formula	space group	system	method	remark	result
gaseous P(OEt)	-	name: ethoxophosphorus	B2GP-PLYP-D3(BJ)//ωB97X-D3(BJ)	the singlet is spin-contaminated, so the true gap is probably about twice this	electronic energy difference (singlet minus triplet) 0.29 eV
V_O in a TiN(001)-electrode stack of amorphous ZrO₂	-	interface #1, 6.0 Å from the electrode's outermost atomic layer, in amorphous ZrO₂, CN = 3 (Zr), 8.6×10¹³/cm²	DFT-HSE06	one site in one model; only metastable here; includes a wider rearrangement of the stack; a lone defect's would differ; far spins add noise; not checked against measurements	formation energy with E_F at the electrode Fermi level, relative to O₂ molecules 4.67 eV; energy to transfer this site's O into an inner interstitial site of the electrode (negative if energetically favourable) 6.24 eV; O scavenging energy, site to pre-existing electrode N vacancy (negative if favorable) 0.65 eV
LuNi₄B	P6/mmm	-	RPBE + Boltzmann transport	the same calculation in r2SCAN missed its lab check	EMFP at 295 K, ∥ a (ρλ product / phonon-limited resistivity) 8.65 nm; phonon-limited electron mean free path at 295 K along the c axis, calculated as ρλ divided by the phonon-limited resistivity 9.03 nm; electron mean free path along [100], weighted by contribution to the current, at 295 K 10.2 nm; c-axis electron mean free path at 295 K (current-weighted average) 9.80 nm
HF adsorbed on graphite(0001)	-	coverage 0.77 per nm², intact	rev-vdW-DF2//r2SCAN+rVV10	not checked against measurements	adsorption energy E_ads (negative = exothermic) -0.13 eV
*BH₃ → *BH₂ + *H over Cu(111)	-	-	r2SCAN+rVV10//rev-vdW-DF2	the same calculation in rev-vdW-DF2 missed its lab check	E_TS − E_IS, with the adsorbed reactant as initial state 0.66 eV; transition-state energy relative to the gas-phase reactant -1.12 eV
the gas-phase dissociation InHEt → InEt + H	-	-	PBE0-D3(BJ)//ωB97X-D3(BJ)	not checked against measurements	bond strength (BDE, 0 K) 1.44 eV
Si–O bond-breaking reaction with two HF in aqueous etching of SiO₂, modeled by the SiF₃-OSiH₃ cluster	-	associative mechanism, 3 additional explicit waters, preformed etchant complex at 1 mol/L	ωB97M-V/SMD//B3LYP-D4	this method missed its lab check	reactant-complex free energy at 25 °C, referenced to the free reactants 23.5 kJ mol⁻¹; first transition-state free energy with respect to infinitely separated reactants (silicon–fluorine bond formation and hydrogen transfer, 25 °C) 28.5 kJ mol⁻¹; free energy of intermediate 1 (adduct) at 25 °C with respect to the separated reactants 9.1 kJ mol⁻¹; relative Gibbs energy of TS2 at 25 °C (forming Si–F bond, 2 H transfers, separated reactants = 0) 25.4 kJ mol⁻¹; Gibbs free energy of the second intermediate (adduct) relative to the separated reactants at 25 °C -10.8 kJ mol⁻¹; free energy of the third transition state (Si-O bond breaking with hydrogen transfer) with respect to the isolated reactants at 25 °C 8.5 kJ mol⁻¹
amorphous multicomponent oxide with In, Ga and Zn cations in a mole ratio of 1:1:2	-	Ga atom (bonded to 4 O; 3.77 Å from the defect) at an O vacancy (charge +2; the missing O was bonded to 1 In and 3 Zn; nearest metals Zn at 2.0 Å, Zn at 2.0 Å, Zn at 2.3 Å, In at 2.4 Å and In at 3.3 Å)	HSE06 on r2SCAN geometries	such values missed their lab check; a learned potential made the glass; includes a lasting rearrangement of the glass	⁷¹Ga C_Q -3.1 MHz